Calculated properties

alpha-GaN, F_{N} defect, charge +1, spin 1/2, about Cs symmetry, nucleus: Ga with 4 N at 1.94 to 1.95 Å, 3.13 Å from the atom with the most spin, mean of 2 alike
functional: HSE06
remark: this charge is never the stable one
⁶⁹Ga quadrupole coupling constant: -3.27 MHz
electric field gradient asymmetry parameter: 0.64
net unpaired spin inside the atomic Voronoi polyhedron: 0.009 electrons
site-projected net spin of s character (PAW sphere): 0.003 electrons
l = 1 component of the spin population in the atom's PAW sphere: 0.004 electrons
d-orbital spin population in the atom's PAW sphere: 0.002 electrons

monoclinic Ga2O3, Vac_{Ga} defect, charge +1, spin 1, on the Ga site with 4 O at a mean 1.84 Å, about C1 symmetry, nucleus: Ga with 4 O at 1.80 to 1.99 Å, 6.39 Å from the atom with the most spin
functional: HSE06
remark: a lower, rearranged state exists; the state is in doubt
⁶⁹Ga quadrupole coupling constant: 52.5 MHz
electric field gradient asymmetry parameter: 0.77
net unpaired spin inside the atomic Voronoi polyhedron: -0.001 electrons
site-projected net spin of s character (PAW sphere): -0.002 electrons
l = 1 component of the spin population in the atom's PAW sphere: -0.003 electrons
d-orbital spin population in the atom's PAW sphere: 0.002 electrons

monoclinic InGaZnO4 in P2/m, H_{i}-F_{i} complex, Ga and Zn ordered in rows, charge +1, spin 1/2, about C1 symmetry, nucleus: Ga with 5 O at 1.88 to 2.07 Å, 1.91 Å from the atom with the most spin
functional: r²SCAN on HSE06 geometries
remark: a lower, rearranged state exists
⁶⁹Ga quadrupole coupling constant: 11.9 MHz
net unpaired spin inside the atomic Voronoi polyhedron: -0.010 electrons